First-principles data

According to PBE, wurtzite indium phosphide has a lowest optical phonon at the zone centre (negative if imaginary) of 52.26 cm⁻¹.
According to PBE, InGaO₃ [P6₃/mmc] has a lowest optical phonon at the zone centre (negative if imaginary) of 80.56 cm⁻¹, a mean electronic relative permittivity of 4.657 and a long-wavelength refractive index (mean over directions) of 2.158.
At the PET-OMat-S (machine-learned potential) level, LiSb₂ [Cmcm] shows a lowest optical phonon at the zone centre (negative if imaginary) of -67.55 cm⁻¹.
At the PBE level, BYNO (Ba₂YNbO₆) [Fm-3m] (+1.5% biaxial (110) strain at constant perpendicular cell length) shows a lowest optical phonon at the zone centre (negative if imaginary) of -78.93 cm⁻¹, a mean electronic relative permittivity of 4.796 and a long-wavelength refractive index (mean over directions) of 2.190.
According to PET-OMat-S (machine-learned potential), MgMnTe2 [P-3m1] (remark: not the ground state) has a lowest optical phonon at the zone centre (negative if imaginary) of 87.06 cm⁻¹.
According to PET-OMat-S (machine-learned potential), PdNiTe₂Se₂ [P2/m] has a lowest optical phonon at the zone centre (negative if imaginary) of 65.86 cm⁻¹.
At the PBE level, a 2D slab of indium monoselenide (InSe) (both in-plane lattice constants changed by +0.5%) shows a lowest optical phonon at the zone centre (negative if imaginary) of 36.69 cm⁻¹.
According to PET-OMat-S+D3(BJ) (machine-learned potential), MoWS₄ [P-6m2] ((0001) in-plane biaxial strain of -1%) has a lowest optical phonon at the zone centre (negative if imaginary) of 25.33 cm⁻¹.